{"formula": "Ca8Au3As2", "sg": "#65", "xc": "DFT (r2SCAN)", "average Bader volume of Ca [Å3]": 16.2, "average Bader volume of Au [Å3]": 45.8, "average Bader volume of As [Å3]": 48.3}
{"formula": "Hf2TiNi2Rh2As4", "sg": "Pm", "xc": "DFT (r2SCAN)", "ρλ along the worst axis [×10⁻¹⁶ Ω m²]": 55.7}
{"formula": "Rb2MnInI6", "sg": "#2", "xc": "r²SCAN+U+rVV10", "theoretical band-gap energy [eV]": 0.00}
{"formula": "LaGaSnGe", "sg": "Pmmm", "xc": "DFT (r2SCAN)", "interband ε2 at 0.5 eV": 83, "interband ε2 at 0.75 eV": 65, "interband ε2 at 1 eV": 55, "interband ε2 at 1.25 eV": 45, "interband ε2 at 1.5 eV": 36, "interband ε2 at 2 eV": 20}
{"formula": "CsLi2(SH)3", "sg": "#11", "xc": "DFT (r2SCAN)", "average Bader volume of Cs [Å3]": 39.5, "average Bader volume of Li [Å3]": 3.7, "average Bader volume of H [Å3]": 6.9, "average Bader volume of S [Å3]": 36.3}
{"formula": "Ca2Ag5F12", "sg": "#2", "xc": "DFT (r2SCAN)", "E_f [eV atom⁻¹]": -2.16}
{"formula": "Ti2NiPdSn2", "sg": "#6", "xc": "DFT (r2SCAN)", "single-crystal elastic constant C11 [GPa]": 219, "single-crystal elastic constant C12 [GPa]": 94.2, "single-crystal elastic constant C13 [GPa]": 88.7, "single-crystal elastic constant C22 [GPa]": 217, "single-crystal elastic constant C23 [GPa]": 89.0, "single-crystal elastic constant C33 [GPa]": 225}
{"formula": "C10H6Cl6CoN2", "sg": "#117", "xc": "r²SCAN+rVV10 shifted to the HSE06 gap", "ordinary index no at 589 nm (E ⊥ c)": 1.88, "refractive index for 589 nm light polarised parallel to the c-axis": 1.66}
{"formula": "CdAlNpO6", "sg": "#163", "xc": "DFT (r2SCAN)", "energy above hull (E_hull) [meV/atom]": 116, "E_coh [eV atom⁻¹]": 5.35, "ρ [g/cm³]": 7.02, "ΔHf (incl. SOC) [eV atom⁻¹]": -2.502}
{"formula": "Y2Au6Ga", "sg": "#164", "xc": "DFT (r2SCAN)", "energy width ΔE of the hyperbolic window [eV]": 0.00, "mean imaginary dielectric constant ε₂ due to interband transitions at wavelengths of 800 to 2500 nm": 54}
{"formula": "Nb4VRu", "sg": "#123", "xc": "DFT (r2SCAN)", "DOS at the Fermi level [per eV per atom]": 0.83}
{"formula": "HfPd6Zn", "sg": "#123", "xc": "DFT (r2SCAN)", "free-carrier plasma energy without interband screening [eV]": 4.23, "minimum unscreened ħω_p over polarizations [eV]": 4.10, "first (lowest) plasmon energy [eV]": 9.87, "percentage of solar radiation absorbed by an opaque slab [%]": 43, "visible light transmittance of a 10 nm film [%]": 15, "energy width ΔE of the hyperbolic window [eV]": 0.00}
{"formula": "SrMg4Ir", "sg": "#51", "xc": "DFT (r2SCAN)", "ρλ along the worst axis [×10⁻¹⁶ Ω m²]": 39.0}
{"formula": "Sr2PdGa3Al4", "sg": "#115", "xc": "DFT (r2SCAN)", "size of the Pd NMR quadrupolar coupling CQ [MHz]": 47.1, "highest zero-field quadrupole resonance frequency of the Pd nuclei [MHz]": 14.1}
{"formula": "Ti2SiSb3", "sg": "#115", "xc": "DFT (r2SCAN)", "interband ε2 at 0.5 eV": 23, "interband ε2 at 0.75 eV": 21, "interband ε2 at 1 eV": 15, "interband ε2 at 1.25 eV": 15, "interband ε2 at 1.5 eV": 20, "interband ε2 at 2 eV": 37}
{"formula": "Sc2MnGeSi", "sg": "#12", "xc": "DFT (r2SCAN)", "NN Mn–Si separation [angstrom]": 2.38, "distance between nearest germanium atoms [angstrom]": 2.54, "NN Sc–Si separation [angstrom]": 2.77, "NN Sc–Ge separation [angstrom]": 2.78}
{"formula": "MoRhPt3", "sg": "#8", "xc": "DFT (r2SCAN)", "volume [Å3/atom]": 15.0}
{"formula": "C10H10CoN4O4", "sg": "#14", "xc": "r²SCAN+rVV10", "energy above hull (E_hull) [meV/atom]": 186, "E_coh [eV atom⁻¹]": 5.02, "ρ [g/cm³]": 2.10}
{"formula": "Sr3Cu4Ge4", "sg": "#71", "xc": "DFT (r2SCAN)", "plasma energy [eV]": 3.89, "Fermi velocity vF (rms) [×10⁵ m/s]": 5.50, "ρ0λ product [×10⁻¹⁶ Ω m²]": 18.4, "lowest Drude plasma frequency [eV]": 3.19, "ħω_p (max) [eV]": 4.39, "electrical resistivity times electron mean free path (ρ·λ) for transport along the best axis [×10⁻¹⁶ Ω m²]": 14.9}
{"formula": "DyReB4", "sg": "#55", "xc": "DFT (r2SCAN)", "DOS at the Fermi level [per eV per atom]": 0.25}
{"formula": "Cs2CrVBr6", "sg": "#12", "xc": "r²SCAN+U+rVV10", "hole mass 2° off the a-axis [mₑ]": 4.5, "hole eff. mass (b direction) [mₑ]": 14}
{"formula": "GaF3", "sg": "Pm-3m", "xc": "hybrid DFT (HSE06)", "theoretical minimum direct band gap [eV]": 7.83, "theoretical energy gap including spin-orbit interaction [eV]": 7.09, "observed": "GaF3 (R-3c): band gap = 9.8 eV"}
{"formula": "CaZr2TeO8", "sg": "#65", "xc": "DFT (r2SCAN)", "slope of Eg versus pressure [meV/GPa]": 43.8, "theoretical volume deformation potential of the band gap aV [eV]": -7.89, "theoretical direct-gap volume deformation potential aV [eV]": -7.07, "bulk modulus [GPa]": 180}
{"formula": "Li2YTl", "sg": "Fm-3m", "xc": "DFT (r2SCAN)", "L* (CIELAB colour)": 73, "a* value": 0.00, "b* coordinate in CIELAB colour space": -3, "chroma in the CIE L*a*b* colour space": 3}
{"formula": "CuMoTeO6", "sg": "#113", "xc": "r²SCAN+rVV10", "CBM effective mass [mₑ]": 4.20}
{"formula": "SrOs2O8", "sg": "#12", "xc": "r²SCAN+rVV10", "DOS(EF) (with SOC) [per eV per atom]": 0.49}
{"formula": "Rb2AuBr2Cl2", "sg": "#2", "xc": "r²SCAN+rVV10", "net spin moment [μB per atom]": 0.00}
{"formula": "CsNaSeO4", "sg": "P63", "xc": "DFT (r2SCAN)", "hole effective mass along c [mₑ]": 7.0}
{"formula": "MgMnTe4", "sg": "P21/c", "xc": "r²SCAN+rVV10", "Mn spin moment magnitude (with SOC) [Bohr magnetons]": 4.39}
{"formula": "Y2Co3Ru", "sg": "#194", "xc": "DFT (r2SCAN)", "Y-site Vzz [×10²¹ V/m²]": -1.56, "Y quadrupolar asymmetry parameter ηQ": 0.00, "Co-site Vzz [×10²¹ V/m²]": 1.67, "Co quadrupolar asymmetry parameter ηQ": 0.99, "size of the Co NMR quadrupolar coupling CQ [MHz]": 17.0, "highest zero-field quadrupole resonance frequency of the Co nuclei [MHz]": 3.25}
{"formula": "Ni21Zn2B6", "sg": "#225", "xc": "DFT (r2SCAN)", "NN Ni–B separation [angstrom]": 2.05, "distance between nearest nickel atoms [angstrom]": 2.38, "NN Ni–Zn separation [angstrom]": 2.39}
{"formula": "Y3Mg3CuAgGa", "sg": "#174", "xc": "DFT (r2SCAN)", "energy width ΔE of the hyperbolic window [eV]": 0.00, "mean imaginary dielectric constant ε₂ due to interband transitions at wavelengths of 800 to 2500 nm": 40}